compound  space group  system  theory  remark  result
AlMo<sub>3</sub>  Pm-3n  Cr-on-Al substitution, rich limits set by the pure elements or spontaneous vacancies, ignoring other compounds  optB86b-vdW on r²SCAN geometries  not checked against measurements  dissolution energy of Cr from bulk Cr (Mo-rich) 0.84 eV; dissolution energy of Cr from bulk Cr (Al-rich) 1.75 eV
AlNTi<sub>2</sub>  P6<sub>3</sub>/mmc  Os interstitial defect  optB86b-vdW on r²SCAN geometries  not checked against measurements  dissolution energy of Os, referenced to bulk Os 1.93 eV
CTa<sub>2</sub>  P-3m1  Be-on-Ta substitution  r²SCAN  not checked against measurements  solution energy of Be relative to bulk Be and bulk Ta 3.34 eV
a-GeSe  -  one He atom, at one cell's lowest site, centred 3.56 Å from the nearest atom of the undisturbed glass, closest contact He to Se 3.56 Å  r²SCAN on r²SCAN+rVV10 geometries  not checked against measurements; a learned potential made the glass  gas insertion energy E<sub>ins</sub> (w.r.t. the free gas, negative for binding) 0.01 eV
an extra Sr atom in phosphosilicate glass with one P to eight Si  -  charge 0, mean over cells' lowest sites  r²SCAN  not checked against measurements; the glass is a bond-switching model  heat of solution relative to bulk Sr -2.42 eV; insertion energy relative to an isolated Sr atom -4.25 eV
Au  Fm-3m  F bound to a monovacancy, F next to 12 Au, including the vacancy's formation, F taken from HF with release of H2  r²SCAN+rVV10 on rescaled r²SCAN geometries  not checked against measurements; it has a very soft mode at the vacancy, so its vibrations are rough  energy of solution corrected for zero-point vibrations using r2SCAN frequencies 1.59 eV
amorphous Sc2O3  -  one He atom, at one cell's lowest site, centred 2.19 Å from the nearest atom of the undisturbed glass, closest contact He to O 2.31 Å  r²SCAN+rVV10  not checked against measurements; a learned potential made the glass  gas insertion energy E<sub>ins</sub> (w.r.t. the free gas, negative for binding) 0.61 eV; zero-point vibrational energy (ZPVE) correction to the solution energy 0.08 eV
single interstitial Rh atom in a-As<sub>2</sub>Se<sub>3</sub>  -  charge 0, mean over cells' lowest sites  HSE06 on r²SCAN geometries  not checked against measurements; a learned potential made the glass; the guest binds to a flaw of the glass in some cells  insertion energy relative to an isolated Rh atom -5.01 eV
Ti3SiC2  P63/mmc  Na on Si's site  PBEsol on r²SCAN geometries  not checked against measurements  solution energy of Na relative to bulk Na and bulk Si 3.14 eV
single interstitial Ag atom in a-Ga<sub>2</sub>O<sub>3</sub>  -  charge +2, Fermi level at mid-gap, mean over cells' lowest sites  r²SCAN  not checked against measurements; a learned potential made the glass  heat of solution relative to bulk Ag 0.94 eV; insertion energy relative to an isolated Ag atom -1.93 eV
CNTi<sub>2</sub>  I4<sub>1</sub>/amd  K-on-Ti substitution, an ordered alloy  r²SCAN  not checked against measurements  solution energy of K relative to bulk K and bulk Ti 8.92 eV
an extra Fe atom in hydrogenated amorphous silicon nitride (SiN:H) with 20% H  -  charge +3, Fermi level at mid-gap, mean over cells' lowest sites  HSE06 on r²SCAN geometries  not checked against measurements; the glass is a bond-switching model; the guest binds to a flaw of the glass in some cells  insertion energy relative to an isolated Fe atom 1.41 eV
SiTi  Pnma  Cu-on-Si substitution, rich limits set by the pure elements or spontaneous vacancies, ignoring other compounds  RPBE on r²SCAN geometries  not checked against measurements  dissolution energy of Cu from bulk Cu (Ti-rich) -0.29 eV; dissolution energy of Cu from bulk Cu (Si-rich) 1.19 eV
NTi<sub>2</sub>  P4<sub>2</sub>/mnm  Ca-on-Ti substitution, rich limits set by the pure elements or spontaneous vacancies, ignoring other compounds  RPBE on r²SCAN geometries  not checked against measurements  dissolution energy of Ca from bulk Ca (Ti-rich) 2.95 eV; dissolution energy of Ca from bulk Ca (N-rich) 1.18 eV
TiB2  P6/mmm  V on Ti's site  optB86b-vdW on r²SCAN geometries  not checked against measurements; may not be converged with the cell's size  solution energy of V relative to bulk V and bulk Ti 1.05 eV
AlRh  Pm-3m  Ag-on-Rh substitution, rich limits set by the pure elements or spontaneous vacancies, ignoring other compounds  PBEsol on r²SCAN geometries  not checked against measurements  dissolution energy of Ag from bulk Ag (Rh-rich) 2.66 eV; dissolution energy of Ag from bulk Ag (Al-rich) 0.73 eV
NiSi<sub>2</sub>  Fm-3m  Ti-on-Si substitution, rich limits set by the pure elements or spontaneous vacancies, ignoring other compounds  PBEsol on r²SCAN geometries  not checked against measurements  dissolution energy of Ti from bulk Ti (Ni-rich) -1.08 eV; dissolution energy of Ti from bulk Ti (Si-rich) -0.40 eV
B<sub>2</sub>Zr  P6/mmm  Ir interstitial defect  PBEsol on r²SCAN geometries  not checked against measurements; may not be converged with the cell's size; it pushes an atom of B off its site  dissolution energy of Ir, referenced to bulk Ir 7.99 eV
Os  P63/mmc  interstitial C, most stable site, C next to 6 Os, C taken from diamond  PBEsol on rescaled r²SCAN geometries  the same calculation in r2SCAN missed its lab check on heats of solution  solution energy E<sub>sol</sub> excluding zero-point energy 3.07 eV
Si<sub>2</sub>Ta  P6<sub>2</sub>22  La-on-Ta substitution, rich limits set by the pure elements or spontaneous vacancies, ignoring other compounds  r²SCAN  not checked against measurements  dissolution energy of La from bulk La (Ta-rich) 4.45 eV; dissolution energy of La from bulk La (Si-rich) 3.08 eV
amorphous Al3O3N  -  one Kr atom, at one cell's lowest site, centred 2.1 Å from the nearest atom of the undisturbed glass, closest contact Kr to Al 2.51 Å  rev-vdW-DF2 on r²SCAN+rVV10 geometries  not checked against measurements; a learned potential made the glass; bonds of the glass change  gas insertion energy E<sub>ins</sub> (w.r.t. the free gas, negative for binding) 3.23 eV
a-MgAl<sub>2</sub>O<sub>4</sub>  -  one Kr atom, at one cell's lowest site, centred 2.56 Å from the nearest atom of the undisturbed glass, closest contact Kr to O 2.85 Å  rev-vdW-DF2 on r²SCAN+rVV10 geometries  not checked against measurements; a learned potential made the glass  gas insertion energy E<sub>ins</sub> (w.r.t. the free gas, negative for binding) 1.05 eV
Si<sub>2</sub>Ti  Cmcm  S bound to the Si vacancy, the lowest of the inequivalent Si sites, S next to 8 Si and 4 Ti, including the vacancy's formation, S taken from H2S with release of H2, removed Si referred to the pure element  RPBE on rescaled r²SCAN geometries  not checked against measurements  solution energy E<sub>sol</sub> excluding zero-point energy 1.35 eV; energy of solution corrected for zero-point vibrations using r2SCAN frequencies 1.26 eV
an extra Ag atom in amorphous SiOCN with 11% H  -  charge +1, Fermi level at mid-gap, mean over cells' lowest sites  r²SCAN+rVV10 on r²SCAN geometries  not checked against measurements; the glass is a bond-switching model  heat of solution relative to bulk Ag 1.89 eV; insertion energy relative to an isolated Ag atom -1.28 eV